Computed values

Task: estimate the PBE result for Na2SrTiSe4 (Fddd).
Answer: formation energy -1.3 eV per atom

Q: What does r2SCAN give for TiSi2S4Br3 (Imma)?
A: The formation energy is -1.0 eV per atom.

Q: What does r2SCAN give for Cu6ZrWS8 (F-43m)?
A: The formation energy is -0.6 eV per atom.

Task: estimate the r2SCAN result for Ca3Al6(BO3)8 (R32).
Answer: formation energy -3.0 eV per atom

Task: estimate the r2SCAN result for Zr3Ti2Rh3 (P63/mcm).
Answer: formation energy -0.7 eV per atom

Task: estimate the r2SCAN+D4 result for SbNS2Cl6 (Immm).
Answer: formation energy -0.5 eV per atom

Task: estimate the r2SCAN+U result for FeO2 (Fddd).
Answer: formation energy -1.1 eV per atom

Task: estimate the r2SCAN result for Gd2Cu9Al8 (R-3m).
Answer: formation energy -0.4 eV per atom

Q: What does r2SCAN+rVV10 give for KLaTc2O6 (Pmma)?
A: The formation energy is -2.4 eV per atom.

Task: estimate the r2SCAN result for Sr2ErRh2 (Immm).
Answer: formation energy -0.4 eV per atom

Task: estimate the PBEsol result for BaMg2Cd2Te5 (P-4m2).
Answer: formation energy -0.8 eV per atom

Q: What does r2SCANh give for ZnAl2S4 (R3m)?
A: The formation energy is -1.1 eV per atom.

Q: What does r2SCAN give for Mg2Al (P-62m)?
A: The formation energy is 0.0 eV per atom.

Q: What does r2SCAN give for TaNi2 (Fd-3m) (spin polarisation off)?
A: The formation energy is -0.2 eV per atom.

Q: What does r2SCAN give for elpasolite Cs2LiYCl6?
A: The formation energy is -2.5 eV per atom.

Task: estimate the r2SCAN result for MgNi2H5 (Cmmm).
Answer: formation energy -0.1 eV per atom

Task: estimate the r2SCAN+U result for Na3Fe2PdO6 (C2/m).
Answer: formation energy -1.5 eV per atom

Q: What does r2SCAN+rVV10 give for PNH3Cl3 (Pmn21)?
A: The formation energy is -0.7 eV per atom.

Q: What does optB86b-vdW give for GeAs4Te7 (C2/m)?
A: The formation energy is 0.0 eV per atom.

Q: What does HSE06 give for SrPa2O6 (P-3m1)?
A: The formation energy is -3.7 eV per atom.

Task: estimate the r2SCAN+rVV10 result for K2UGeO6 (P42/m).
Answer: formation energy -2.6 eV per atom

Q: What does r2SCAN+rVV10 give for LiCu3I4 (P-43m)?
A: The formation energy is -0.4 eV per atom.

Task: estimate the r2SCAN result for CeNi3Al6 (P6/mmm).
Answer: formation energy -0.5 eV per atom

Q: What does r2SCAN give for GdAu4Sn (F-43m)?
A: The formation energy is -0.4 eV per atom.

Task: estimate the r2SCAN result for ZrRu2P2 (I4/mmm).
Answer: formation energy -0.9 eV per atom

Task: estimate the PBE result for EuAu2 (P6/mmm).
Answer: formation energy -0.8 eV per atom

Task: estimate the r2SCAN result for (H3O)H2SO4(HSO4)·H2O (P1) (spin polarisation off).
Answer: formation energy -1.2 eV per atom

Task: estimate the r2SCAN result for LiMg2Ni5B (I4mm).
Answer: formation energy -0.2 eV per atom

Q: What does r2SCAN give for Mg3TeS2 (P61)?
A: The formation energy is -1.4 eV per atom.

Q: What does r2SCAN give for vacancy-ordered double perovskite Cs2PdBr6 (Fm-3m)?
A: The formation energy is -1.2 eV per atom.

Q: What does r2SCAN+rVV10 give for GaGeTe (P-3m1)?
A: The formation energy is -0.3 eV per atom.

Task: estimate the HSE06 result for TiBAsO6 (Fdd2).
Answer: formation energy -2.2 eV per atom